DFT results

## Hf4C3N (space group P4/mmm)
r2SCAN+SOC results
remark: doubtful: it includes the strain energy of another functional's geometry
formation enthalpy: -1.38 eV atom⁻¹